{"compound": "Au3P", "space_group": "Pmmn", "method": "DFT (r2SCAN)", "interband part of Im ε(ω) at a photon energy of 0.5 eV": 47, "interband part of Im ε(ω) at a photon energy of 0.75 eV": 36, "interband part of Im ε(ω) at a photon energy of 1 eV": 40, "interband part of Im ε(ω) at a photon energy of 1.25 eV": 32, "interband part of Im ε(ω) at a photon energy of 1.5 eV": 27, "interband part of Im ε(ω) at a photon energy of 2 eV": 26}
{"compound": "VNbLaO6", "space_group": "C2", "method": "hybrid DFT (HSE06)", "calculated band gap [eV]": 3.04}
{"compound": "Ga2Au3Mg2", "space_group": "C2/m", "method": "DFT (r2SCAN)", "Au 5d PDOS at E_F (states/eV/Au atom)": 0.059, "Ga 4s PDOS at E_F (states/eV/Ga atom)": 0.089, "Ga 4p PDOS at E_F (states/eV/Ga atom)": 0.38}
{"compound": "SrAl2Te4", "space_group": "I422", "method": "r²SCAN+rVV10 shifted to the HSE06 gap", "refractive index in the long-wavelength limit": 2.60, "electronic contribution to the dielectric constant": 6.77, "589 nm refractive index": 2.82, "optical anisotropy Δn in the long-wavelength limit": 0.198, "double refraction for 589 nm light": 0.259, "direct absorption onset at α = 1 μm⁻¹ [eV]": 3.10}